{"compound": "Sr2MnSnO6 (strontium manganese tin oxide)", "space_group": "Fm-3m", "method": "r²SCAN+U", "maximum local magnetic moment [μ_B]": 2.58, "saturation magnetisation μ_0M_s [T]": 0.00, "energy by which FM order is favored over the best competing order [meV per magnetic atom]": -10}
{"compound": "AgCuFeO4 (silver copper iron oxide)", "space_group": "C2/m", "method": "r²SCAN+U", "maximum local magnetic moment [μ_B]": 3.39, "saturation magnetisation μ_0M_s [T]": 0.00, "energy by which FM order is favored over the best competing order [meV per magnetic atom]": -98}